DFT results

| Formula | Space group | System | Functional | Remark | Result |
|---|---|---|---|---|---|
| K2NiF4-type Ba$_2$ZrO$_4$ | - | (001)-plane biaxial strain: -4.5%, cell clamped out of plane | rigid-ion Morse (force field) | - | minimum optical phonon frequency ω$_{min}$ at the Γ point (imaginary modes negative) 88.94 cm⁻¹ |
| Zr$_6$Ti$_4$AgAu | I4/mmm | - | r2SCAN meta-GGA | - | E$_{form}$ -0.1 eV/atom |
| RhPt$_3$ | I4/mmm | - | HSE12s | - | density of states within about 0.2 eV of the Fermi energy 1.284 states/eV per atom; mean Fermi velocity ⟨v$_F$⟩ 3.867 10⁵ m/s |
| TiMo$_3$ | Immm | - | r2SCAN meta-GGA | - | density of states within about 0.2 eV of the Fermi energy 0.620 states/eV per atom; mean Fermi velocity ⟨v$_F$⟩ 5.070 10⁵ m/s; unscreened plasma energy averaged over polarisation directions 6.170 eV; (ρλ)_avg over directions 8.647 10⁻¹⁶ Ω m² |
| ZrAuZn | I4mm | - | DFT (PBEsol) | - | density 11.29 g/cm^3; mean nearest-neighbour distance 2.747 angstrom; a-axis length 3.165 angstrom; lattice constant c 10.39 angstrom; average nearest-neighbor distance at the 10-coordinate Zn site 2.858 angstrom |
| ScPtNiZn | F222 | - | PBEsol+DMFT | - | largest long-lived d-shell local moment in the paramagnetic state 0.041 μ_B; largest instantaneous d-electron local moment 0.979 μ_B; quasiparticle mass enhancement factor m*/m$_b$ 1.096 |
| ordered Cd$_{0.75}$Hg$_{0.25}$O | P2/m | - | HSE06+D3(BJ) | - | calculated electronic band gap 0.0 eV |
| GeSi$_6$C | P3m1 | - | r2SCAN meta-GGA | - | density of states within about 0.2 eV of the Fermi energy 0.068 states/eV per atom |
| Sr$_2$CoO$_2$Cl$_2$ | I4/mmm | - | PBEsol+SOC | - | net magnetization 0.3 μB/atom |
| ScAuS$_2$ | R3m | - | DFT (PBEsol) | - | hole effective mass (harmonic mean over directions) 0.379 m₀ |
| BaSrHgP$_2$ | Cmc2$_1$ | - | HSE06 hybrid DFT | - | calculated electronic band gap 1.0 eV |
| Ca$_2$AuCu | Fm$\bar{3}$m | - | DFT (PBEsol) | - | cell volume per atom 22 Å3/atom |
| TeS | P1 | (001) biaxial strain, ε = -3% | DFT (PBEsol) | - | energy relative to the unstrained structure 4.540 meV atom⁻¹; direction-averaged in-plane stress σ$_{ip}$ (positive for tension) -1.015 GPa |
| LuC$_8$ | P6/mmm | - | MACE-MPA-0 (machine-learned potential) | - | cell volume per atom 10 Å3/atom |
| Sn$_3$Pb$_5$O$_{12}$ | P1 | - | r2SCAN+rVV10 | - | calculated electronic band gap 1.1 eV |
| ScNi$_4$Ga | Cmmm | - | MACE-MPA-0 (machine-learned potential) | without LO-TO splitting | highest-frequency Γ mode without LO–TO splitting 321 cm⁻¹ |